Calculated properties

tetragonal NbV2Au3 [P4/mmm] | MACE-MPA-0 (machine-learned potential) | formation energy 0.03 eV per atom
hexagonal TiPdGe [P-62m], +1% [11-20] uniaxial strain | HSE06 | computed band gap 0.00 eV
orthorhombic ZnTiO3 [Cmc2_1] | r2SCAN | lowest optical phonon at the zone centre (negative if imaginary) 48.35 cm⁻¹ | mean electronic relative permittivity 5.485 | long-wavelength refractive index (mean over directions) 2.342
monoclinic KNaIn2I2Br2 [P2/m] | SCAN (remark: doubtful: it includes the strain energy of another functional's geometry) | energy of mixing from KNaIn2I4 and KNaIn2Br4 in the P2/m structure 10.73 meV/atom
hexagonal Ti3AgN2 [P6_3/mmc] | r2SCAN | resistivity at 300 K 47.9 μΩ cm
rhombohedral Nb3Mo4 [R-3m] | HSE06 (remark: doubtful: it includes the strain energy of another functional's geometry) | formation energy -0.15 eV per atom
Na2LaBiTe4 [P2/m] | PET-OMat-S (machine-learned potential) | bulk modulus 26 GPa
InSnF5 [Immm] | PBEsol (remark: without LO-TO splitting) | highest zone-center phonon frequency 556 cm⁻¹
trigonal In3Ga3P4As2 [P3m1] | optB88-vdW (remark: doubtful: it includes the strain energy of another functional's geometry) | formation energy -0.25 eV per atom
InGaPAs [P2221] | r2SCAN (remark: without LO-TO splitting) | highest zone-center phonon frequency 327 cm⁻¹
cubic MgZrIrTl [F-43m] | r2SCAN | mean electron effective mass 1.06 electron masses
Mn2VAl3 [P4/mmm] | HSE06 | computed band gap 0.00 eV